DFT results

Formula & Symmetry & Case & Functional & Remark & Result \\
\hline
free pair of neutral indium and rhenium atoms & - & lowest state identified, spin-unrestricted SCF & scalar-relativistic LDA & unlike r2SCAN's & net number of unpaired spins (0.9 Å apart) 0.00; net number of unpaired spins (1.2 Å apart) 0.00 \\
gaseous B(AsH3) & - & name: (arsine)boron & ωB97M-V without VV10//ωB97X-D3(BJ) & - & dipole moment 3.15 D \\
the gas-phase dissociative ionization e⁻ + WF4Cl → WF3Cl⁺ + F + 2 e⁻ & - & - & B2GP-PLYP-D3(BJ)//ωB97X-D3(BJ) & not checked against measurements & thermochemical threshold energy at 0 K 13.34 eV \\
C diffusion along the coincidence interface of Rh(111) with Si-terminated 3C-SiC(111) & - & 4:3 coincidence cell, rotation angle 30°, SiC strained by 0.7% and 0.7% & r2SCAN & this method missed its lab check; an idealized interface & energy of the substitutional C above the most stable state of C there 1.19 eV; energy of the interstitial C above the most stable state of C there 0.00 eV \\
CH3F adsorbed on α-quartz SiO2(0001) with 9.7 geminal silanols per nm² & - & coverage 0.70 per nm², intact & r2SCAN+rVV10 & - & deformation energy of the surface 0.03 eV; deformation energy of the adsorbate 0.00 eV; interaction energy of the deformed adsorbate and surface -0.35 eV; nonlocal dispersion term of the adsorption energy -0.13 eV; zero-point energy change on adsorption 0.03 eV; highest harmonic wavenumber of the adsorbate 3133 cm-1 \\
bare Ru(0001) & - & C atom (bonded to 2 O and C) of intact adsorbed acetic acid, coverage 0.99 per nm² & r2SCAN on r2SCAN+rVV10 geometries & - & Bader charge of C (ground state) 1.58 e; Bader charge of C (with the core hole, counting its charge) 0.33 e; adsorbate's gain of Bader electrons with the core hole (which overstates the charge transfer) 0.92 \\
wurtzite GaN & P63mc & interstitial Mg, charge +2, no free-carrier scattering, 1e20 defects/cm³, averaged over directions & HSE06 (partly with r2SCAN force constants) + T-matrix and Boltzmann transport & the same calculation in r2SCAN missed its lab check on dopants that give free carriers; the defect's scattering is probably a little low & lattice thermal conductivity at 300 K (free paths limited by boundaries to 20 nm) 14.3 W/(m K); lattice thermal conductivity at 300 K (free paths limited by boundaries to 100 nm) 28.8 W/(m K); lattice thermal conductivity at 300 K (free paths limited by boundaries to 1000 nm) 60.4 W/(m K) \\
clean monoclinic ZrO2(-111) slab & - & surface O atom (bonded to Zr, and to Cl of the adsorbate; 1.0 Å above the adsorbate-free surface's top heavy atom) beside reacted ClF3 (split into ClF (on O and Zr) and 2 × F (on Zr)), surface coverage 0.75 nm⁻² & r2SCAN+rVV10 & other products may be lower & bond length O-Zr 2.43 Å; bond length O-Cl (to the adsorbate) 1.50 Å \\
decomposition of chemisorbed or physisorbed TiCl2 to surface-bound TiCl and Cl on N/Ti-terminated TiN(100) & - & - & RPBE//rev-vdW-DF2 & the saddle has no imaginary mode on a rigid slab & activation barrier from the adsorbed reactant 1.55 eV \\
gas-phase reaction Ag(hfac)(SMe2) → Ag(hfac) + Me2S & - & hfac: hexafluoroacetylacetonato & r2SCAN-D4//PBE0-D3(BJ) & not checked against measurements & bond dissociation enthalpy at 298 K 133.8 kJ/mol \\
monoclinic HfO2, space group P21/c, doped with dysprosium (18.8% of cation sites) and containing 4.69% compensating oxygen vacancies & - & no applied stress, one SQS realization with cell contents Hf26Dy6O61 & r2SCAN+rVV10 & not checked against measurements & mean optical permittivity 4.42 \\
dissociative electron ionisation of an isolated AlCl2(PH3) molecule into AlCl2⁺, neutral PH3 and 2 outgoing electrons & - & - & CCSD(T)//ωB97X-D3(BJ) & not checked against measurements & thermochemical threshold energy at 0 K 8.34 eV \\
one Pd adatom on unsupported graphene with one missing C atom, under 6% biaxial tension & - & - & HSE06+rVV10 on r2SCAN+rVV10 geometries & not checked against measurements; leaving the opening costs more & barrier to pass through the sheet from where it lands 1.26 eV \\
the reaction Pt(CH3)3Cp(g) + 1/2 Si2H6(g) → PtSi(s) + CpH(g) + 3/2 C2H4(g) + 5/2 H2(g) & - & - & ωB97M(2) with measured sublimation enthalpies and rev-vdW-DF2's formation energy of the solid & the same calculation in ωB97M-V missed its lab check & reaction enthalpy at 298 K -1.52 eV \\
SnF4(001) & - & reaction Sn* + 4 F* + Al(CH3)3(g) → Sn vacancy + SnF3(CH3)(g) + AlF(CH3)2(g) at a top Sn atom (originally bonded to 6 F), 1.65 nm² cell & r2SCAN+rVV10 & this method missed its lab check on which materials etch & overall reaction energy per atom removed 2.70 eV \\
reaction (CH3)3CN* + O* → CH3C(CH2)(CH3)N* + OH* on the Mo(321) surface & - & - & rev-vdW-DF2 & this method missed its lab check & activation barrier from the separately adsorbed reactants 1.35 eV \\